| compound | symmetry | theory | result |
|---|---|---|---|
| Ti3RhAl2N | Fd-3m | r²SCAN | stiffness matrix element C11 347 GPa; stiffness matrix element C12 104 GPa; stiffness matrix element C44 109 GPa |
| Sc₃ZrC₂Se₂ | P3m1 | r²SCAN | stiffness matrix element C11 257 GPa; stiffness matrix element C12 69.6 GPa; stiffness matrix element C13 68.3 GPa; stiffness matrix element C33 262 GPa; stiffness matrix element C44 96.6 GPa; stiffness matrix element C14 -2.8 GPa |
| CsPrS₂ | R3̄m | r2SCAN+rVV10 | stiffness matrix element C11 79.9 GPa; stiffness matrix element C12 23.3 GPa; stiffness matrix element C13 26.0 GPa; stiffness matrix element C33 78.4 GPa; stiffness matrix element C44 25.0 GPa; stiffness matrix element C14 9.9 GPa |
| Ba₃LaS₄ | P2/c | r2SCAN+rVV10 | stiffness matrix element C44 43.4 GPa; stiffness matrix element C55 43.5 GPa; stiffness matrix element C66 31.1 GPa; stiffness matrix element C15 -15.9 GPa; stiffness matrix element C25 16.2 GPa; stiffness matrix element C35 0.2 GPa |